When the Si-terminated NbSi2(10-12) slab with Ag substituted at one Si site 4.1 Å below the surface is calculated with rev-vdW-DF2, the height of Ag relative to the top atomic plane of the clean surface is -4.04 Å, the off-site displacement of Ag is 0.11 Å, the shortest Ag–Si distance is 2.57 Å, the shortest Ag–Nb distance is 2.76 Å, the AIM atomic charge q_Ag is -0.54 e and the largest host-lattice atomic displacement u_max is 0.26 Å. We ran rev-vdW-DF2 on Ag substituting for one Cu atom at a depth of 3.7 Å in Cu(110) and found that its height of Ag relative to the top atomic plane of the clean surface is -3.68 Å, its off-site displacement of Ag is 0.06 Å, its shortest Ag–Cu distance is 2.59 Å, its AIM atomic charge q_Ag is -0.18 e and its largest host-lattice atomic displacement u_max is 0.13 Å. We ran rev-vdW-DF2 on Ag substituting for one Pd atom at a depth of 3.9 Å in Pd(100) and found that its height of Ag relative to the top atomic plane of the clean surface is -3.87 Å, its off-site displacement of Ag is 0.01 Å, its shortest Ag–Pd distance is 2.78 Å, its AIM atomic charge q_Ag is 0.12 e and its largest host-lattice atomic displacement u_max is 0.05 Å. We ran rev-vdW-DF2 on Ag substituting for one Pt atom at a depth of 4.6 Å in Pt(111) and found that its height of Ag relative to the top atomic plane of the clean surface is -4.57 Å, its off-site displacement of Ag is 0.01 Å, its shortest Ag–Pt distance is 2.79 Å, its AIM atomic charge q_Ag is 0.26 e and its largest host-lattice atomic displacement u_max is 0.04 Å. When substitutional Ag on one Si site 0.5 Å below the Si-terminated (112) surface of tetragonal MoSi2 is calculated with rev-vdW-DF2, the height of Ag relative to the top atomic plane of the clean surface is 0.15 Å, the off-site displacement of Ag is 0.62 Å, the shortest Ag–Si distance is 2.56 Å, the shortest Ag–Mo distance is 2.87 Å, the AIM atomic charge q_Ag is -0.20 e and the largest host-lattice atomic displacement u_max is 0.26 Å.